crystal, case, functional, remark, "mean overall electron spin resonance rms line width due to In, Ga and H hyperfine structure across 11 sites [mT]", "rms width of the whole ESR spectrum from In, Ga and H hyperfine splittings (smallest of 11 sites) [mT]", "maximum standard deviation of the full EPR spectrum due to In, Ga and H hyperfine coupling among 11 sites [mT]", "SD (1σ) of the rms width of the whole EPR hyperfine pattern (In, Ga and H nuclei, 11 sites) [mT]"
amorphous InGaZnO4 (cooled at 270 K/ps), O vacancy holding one H (charge 0; with one electron trapped on metals), HSE06 on r2SCAN geometries, not checked against measurements; a learned potential made the glass; such forms are almost never the stable ones; some sites may ionize in a larger cell; some sites aren't minima in HSE06, 459.1, 123.0, 767.2, 215.5